Computed values

According to r2SCAN, a neutral interstitial hydrogen atom in Al5AsSb4 in I-4, no. 82 (supercell size: 40 atoms, reference: pure elements) has a formation energy of 1.77 eV.

According to PBEsol, a neutral missing copper atom in Pd6AuCu2Sn3 in Pmmm, no. 47 (supercell size: 24 atoms, reference: pure elements) has a formation energy of 0.48 eV.

At the SOGGA level, a neutral Ni-on-Ga antisite in Ni5GaBi in P4/mmm (28-atom cell, from the pure elements) shows a formation energy of 1.77 eV.

According to PBEsol, a neutral titanium-on-vanadium antisite defect in TiVO3 in R32, no. 155 (supercell size: 40 atoms, reference: pure elements) (remark: not the ground state) has a formation energy of -1.77 eV.

According to MS-PBEl, a neutral Cu interstitial in 4H-GeC in P63mc (32-atom cell, Ge-rich) (remark: doubtful: it includes the strain energy of another functional's geometry) has a formation energy of 6.00 eV.

According to PBEsol, a neutral missing lead atom in Rb2CdPb in Cmcm, no. 63 (supercell size: 32 atoms, reference: pure elements) (remark: doubtful) has a formation energy of 1.24 eV.

According to PBEsol, a neutral missing titanium atom (11-fold site) in Ti5GaSi2 in I4/mcm, no. 140 (supercell size: 32 atoms, reference: pure elements) has a formation energy of 2.97 eV.

At the SCAN+rVV10 level, a neutral native sulfur interstitial in W2VReS8 in Pmm2, no. 25 (supercell size: 24 atoms, reference: pure elements) (remark: doubtful: it includes the strain energy of another functional's geometry) shows a formation energy of 2.59 eV.

At the HSE06 level, a neutral missing silver atom (site 2 of 5) in Ag5Al7 in Pm, no. 6 (24-atom simulation cell, Al-rich chemical potentials) (remark: doubtful: it includes the strain energy of another functional's geometry) shows a formation energy of 0.57 eV.

According to r2SCAN+D3(BJ)-ATM, a neutral missing gallium atom (site 3 of 5) in Ga5As2Sb3 in Cm, no. 8 (supercell size: 30 atoms, reference: pure elements) (remark: doubtful) has a formation energy of 2.86 eV.

At the r2SCAN+SOC level, a neutral gold-on-indium antisite defect (4-fold site) in In2CuAu3Sn3 in P3m1, no. 156 (supercell size: 36 atoms, reference: pure elements) (remark: doubtful: it includes the strain energy of another functional's geometry) shows a formation energy of 0.56 eV.

At the r2SCAN+D3(BJ)-ATM level, a neutral native boron interstitial in NaSr4B3N6 in Im-3m, no. 229 (supercell size: 28 atoms, reference: pure elements) shows a formation energy of 3.53 eV.

According to OFR2, a neutral gallium-on-yttrium antisite defect in SrYZn2Ga2 in P-3m1, no. 164 (supercell size: 24 atoms, reference: pure elements) (remark: doubtful: it includes the strain energy of another functional's geometry) has a formation energy of 2.68 eV.

At the r2SCAN+SOC level, a neutral missing copper atom in AgCu6 in R-3, no. 148 (28-atom simulation cell, Cu-rich chemical potentials) (remark: doubtful: it includes the strain energy of another functional's geometry) shows a formation energy of 1.04 eV.

According to r2SCAN+SOC, a neutral missing titanium atom (6-fold site) in Ti3Nb2Al2C3 in R-3m, no. 166 (supercell size: 40 atoms, reference: pure elements) (remark: doubtful: it includes the strain energy of another functional's geometry) has a formation energy of 6.69 eV.

According to optB88-vdW, a neutral Al-on-Ga antisite in Fe5GaAl2 in I4/mmm (32-atom cell, from the pure elements) (remark: doubtful: it includes the strain energy of another functional's geometry) has a formation energy of -0.65 eV.

At the HSE06 level, a neutral missing palladium atom (site 2 of 3) in La2Pd4Sb3As in P-4m2, no. 115 (supercell size: 30 atoms, reference: pure elements) (remark: doubtful: it includes the strain energy of another functional's geometry) shows a formation energy of 1.62 eV.

At the r2SCAN+D3(BJ) level, a neutral missing rhodium atom (11-fold site) in Mg5Rh4Ga2 in P-1, no. 2 (supercell size: 33 atoms, reference: pure elements) shows a formation energy of 2.05 eV.

According to r2SCAN, a neutral selenium-on-palladium antisite defect (next to 4 Se and 2 Te) in Pd2TeSe3 in Pc, no. 7 (supercell size: 24 atoms, reference: pure elements) (remark: doubtful: it includes the strain energy of another functional's geometry) has a formation energy of 2.63 eV.

According to PET-OMat-S (machine-learned potential), a neutral missing gold atom (next to 3 In and 6 Mg) in MgAuIn in P-62m, no. 189 (supercell size: 27 atoms, reference: pure elements) has a formation energy of 1.36 eV.

According to r2SCAN, a neutral missing tellurium atom (site 1 of 6) in CdHg5Te6 in P1, no. 1 (supercell size: 24 atoms, reference: pure elements) has a formation energy of 1.20 eV.

At the MACE-MPA-0 (machine-learned potential) level, a neutral P vacancy in RhAgP2O8 in C2/m (36-atom cell, from the pure elements) shows a formation energy of 9.29 eV.

According to MACE-MPA-0 (machine-learned potential), a neutral Lu vacancy in Cs2LuAgCl6 in Fm-3m (40-atom cell, from the pure elements) has a formation energy of 9.12 eV.

At the MACE-MPA-0 (machine-learned potential) level, a neutral V-on-W antisite in W2VSnS8 in Imm2 (24-atom cell, from the pure elements) (remark: doubtful: it includes the strain energy of another functional's geometry) shows a formation energy of -0.17 eV.